Within HSE06, In₂MnZnF₆ (Fm3̄m, cubic) is found to have a V/N of 14.9 A^3/atom.
Ba₂MgS₃ (P3̄m1, trigonal) was studied in HSE06, where its theoretical band gap equals 2.94 eV.
Within PET-MAD-S 1.6 (machine-learned potential), InSnI3 (C2/m) is found to have a polycrystalline shear modulus in the Voigt-Reuss-Hill approximation of 5.79 GPa, a Young's modulus (Voigt–Reuss–Hill average) of 14.54 GPa, a ν (Hill average) of 0.256, a polycrystalline P-wave velocity of 1.905 km/s, a polycrystalline transverse sound velocity of 1.092 km/s and an elastic Debye temperature θD of 103.9 K.
La₃Tl₃Se₂STe₃ (Cm, monoclinic) was studied in r2SCAN, where its hole effective mass (harmonic mean over directions) equals 0.343 m₀, its highest Gamma-point phonon wavenumber of the calculated cell equals 198.4 cm⁻¹ and its mixing enthalpy with respect to R3m LaTlSeTe and R3m LaTlSTe equals 0.115 meV atom⁻¹.
NaLiHgF₆ (P312, trigonal) was studied in r2SCAN (remark: without LO-TO splitting), where its maximum zone-center phonon frequency (no LO-TO splitting) equals 459 cm⁻¹.
Within PBEsol, NbW3 (Immm) (at 4 GPa) is found to have a wavenumber of the lowest-lying optical phonon at the Brillouin zone centre (negative if imaginary) of 155.7 cm⁻¹.
Within MACE-MPA-0 (machine-learned potential), Sc₃GaN (P6₃/mmc, hexagonal) is found to have a wavenumber of the lowest-lying optical phonon at the Brillouin zone centre (negative if imaginary) of 68.13 cm⁻¹.
Within LDA, HfS₂ (R3̄m, rhombohedral) is found to have a V/N of 21.5 A^3/atom.